DFT results

According to DFT-r2SCAN, SrAu (space group P21/m) has a resistivity–mean free path product along the worst axis of 41.4 ×10⁻¹⁶ Ω m².
At the DFT-r2SCAN level, Ca2ScAlS5 (space group Cmc21, orthorhombic) shows an energy above the hull (EAH) of 28 meV/atom, a crystal binding energy relative to isolated atoms of 4.99 eV/atom and a density ρ of 2.73 g/cm^3.
According to DFT-r2SCAN, LiSrSnN (space group I4mm, tetragonal) has an average Bader volume of Li of 3.8 Å^3, an average Bader volume of Sr of 18.3 Å^3, an average Bader volume of Sn of 37.9 Å^3 and an average Bader volume of N of 19.6 Å^3.
According to DFT-r2SCAN, the Mössbauer hyperfine parameters of 119Sn in In8Ga3Sn4 (space group P-4m2, tetragonal) has a site-averaged isomer shift δ_IS (CaSnO3 or SnO2 reference) of 2.74 mm/s.
At the DFT-r2SCAN level, TiW2Mn (space group P4/nmm, tetragonal) shows a N(E_F) with SOC of 0.48 per eV per atom and a cohesive energy with SOC of 5.77 eV/atom.
According to r2SCAN shifted to the HSE06 gap, K6AgF12 (space group R-3, rhombohedral) has a long-wavelength refractive index of 1.49, an ε_inf of 2.21, an index of refraction at 589 nm of 1.54, a long-wavelength birefringence of 0.007, a Δn(589 nm) of 0.020 and an energy at which direct absorption first reaches 1 per micrometre of 2.39 eV.
At the DFT-r2SCAN level, Pt3Ga4 (space group C2/m, monoclinic) shows an unscreened Drude plasma energy of 4.95 eV, a smallest principal Drude plasma energy ħω_p of 3.82 eV, an energy of the lowest-lying plasmon of 13.04 eV, a Q_LSP (−ε′/ε″) at 633 nm of 0.03, a percentage of solar radiation absorbed by an opaque slab of 39 % and a T_vis of a 10 nm film of 25 %.
According to DFT-r2SCAN, GaAl8 (space group I4/mmm, tetragonal) has a 400–700 nm absorption cross section per volume of a sphere in water in the small-particle limit of 2.6 μm²/μm³ and a 700–1350 nm absorption cross section per volume of a sphere in water in the small-particle limit of 1.0 μm²/μm³.
At the DFT-r2SCAN level, Ba2Pd4ZnGa3 (space group P-4m2) shows a barium 5d density of states at the Fermi energy per eV per barium atom of 0.53, a palladium 4d density of states at the Fermi energy per eV per palladium atom of 0.22, a zinc 3d density of states at the Fermi energy per eV per zinc atom of 0.007, a gallium 4s density of states at the Fermi energy per eV per gallium atom of 0.082 and a gallium 4p density of states at the Fermi energy per eV per gallium atom of 0.70.
According to r2SCAN shifted to the HSE06 gap, Na2ReF6 (space group P42/mnm, tetragonal) has an energy at which direct absorption first reaches 1 per micrometre of 6.00 eV, a calculated absorption onset relative to the band gap of 1.95 eV, an energy at which direct absorption first reaches 10 per micrometre of 8.16 eV, a direct absorption coefficient at 589 nm of 0.00 per μm and a theoretical maximum power conversion efficiency of a 0.5 μm thick solar cell from direct absorption of 0.0 %.
According to DFT-r2SCAN, Mg2Ga7 (space group P-31m, trigonal) has a mean net atomic charge of Mg from Bader analysis of 1.52 e and a mean net atomic charge of Ga from Bader analysis of -0.43 e.
At the r2SCAN+rVV10 level, C17H18N2O (space group P21, monoclinic) shows a hole eff. mass (b direction) of 5.5 m₀ and a hole effective mass m_h* at 6° from [001] of 48 m₀.